First-principles data

With r²SCAN+rVV10, we obtain for Mg4Se3S (space group R3m, no. 160) an electron mass in the lightest direction of 0.36 mₑ, an electron mass in the heaviest direction of 1.79 mₑ, an electrons' distance to the next band at their edge of 0.73 eV, an electrons' least distance to the next band, among the states near their edge of 0.69 eV, a distance from the electrons' edge to the other spin's of 0.00 eV and a hole mass in the lightest direction of 0.95 mₑ.